Computed values

crystal  space group  system  theory  result
Li2AlIrO4  P2/m  +1% biaxial strain in the (100) plane  r2SCAN  longest distance from O to its first shell of neighbours 2.310 Å; strain normal to the (100) plane -0.538 %
yttrium niobate  No. 13  -2.4% axial strain in the [100] direction  HSE06  longest distance from O to its first shell of neighbours 1.947 Å; mean transverse strain 0.778 %
HfSnO4  Cmmm  +0.5% biaxial strain in the (001) plane  r2SCAN  longest distance from O to its first shell of neighbours 2.091 Å; strain normal to the (001) plane -0.321 %
sodium ozonide  No. 4  -1% axial strain in the [001] direction  r2SCAN  longest distance from O to its first shell of neighbours 1.352 Å; mean transverse strain 0.452 %
SrBa2O3  No. 63  at 1.5 GPa  r2SCAN  longest distance from O to its first shell of neighbours 2.788 Å; change in volume -1.838 %
W3S8O  No. 65  at 2 GPa  r2SCAN  longest distance from O to its first shell of neighbours 2.197 Å; change in volume -2.276 %
NbCuO3  No. 12  biaxial ε∥ = +1.6%, (001) plane  r2SCAN  longest distance from O to its first shell of neighbours 2.085 Å; strain normal to the (001) plane -0.457 %
CaSbO2Cl  No. 11  biaxial ε∥ = -2%, (001) plane  r2SCAN  longest distance from O to its first shell of neighbours 2.161 Å; strain normal to the (001) plane 1.508 %